Q: What does r2SCAN meta-GGA give for MgIn2Ga in R3m?
A: The formation energy is -0.1 eV per atom.

Task: estimate the r2SCAN meta-GGA result for rhombohedral Bi$_3$Th$_4$PaO$_{15}$ in R3m.
Answer: formation energy -3.1 eV per atom

Q: What does HSE06 hybrid DFT give for VOF in P1?
A: The formation energy is -3.0 eV per atom.

Q: What does r²SCAN+rVV10 give for triclinic ScNbSe$_4$ in P$\bar{1}$ (no spin)?
A: The formation energy is -1.2 eV per atom.

Q: What does r²SCAN+rVV10 give for orthorhombic Ca$_2$ZrS$_4$ in Pbam?
A: The formation energy is -2.2 eV per atom.

Q: What does r2SCAN meta-GGA give for orthorhombic Pa$_2$CrSi$_2$ in Pbam (no spin)?
A: The formation energy is -0.4 eV per atom.

Q: What does r2SCAN meta-GGA give for orthorhombic Ca$_3$TiO$_5$ in Pnma?
A: The formation energy is -3.2 eV per atom.

Task: estimate the r2SCAN meta-GGA result for trigonal MgFe$_3$Al$_2$ in P$\bar{3}$m1.
Answer: formation energy 0.0 eV per atom

Q: What does r2SCAN meta-GGA give for orthorhombic FeGa$_2$Ge in Cmcm?
A: The formation energy is 0.1 eV per atom.

Q: What does r2SCAN meta-GGA give for tetragonal Zr$_2$AuIn$_2$ in P$\bar{4}$m2?
A: The formation energy is -0.5 eV per atom.

Q: What does r2SCAN meta-GGA give for NaAgF2 in R-3m?
A: The formation energy is -2.0 eV per atom.

Task: estimate the r²SCAN+rVV10 result for monoclinic YBi$_2$SbTe$_6$ in C2/m.
Answer: formation energy -0.6 eV per atom

Q: What does r2SCAN meta-GGA give for monoclinic Mn$_3$Al$_2$Si in C2/m (no spin)?
A: The formation energy is 0.0 eV per atom.

Task: estimate the r²SCAN+U result for tetragonal LiZn$_2$CoMn$_2$O$_8$ in P4$_3$2$_1$2.
Answer: formation energy -1.8 eV per atom

Q: What does r²SCAN+rVV10 give for triclinic PdGaF$_7$ in P$\bar{1}$?
A: The formation energy is -2.1 eV per atom.

Q: What does r²SCAN+rVV10 give for monoclinic Ge$_3$Sb$_4$ in P2/m (no spin)?
A: The formation energy is 0.1 eV per atom.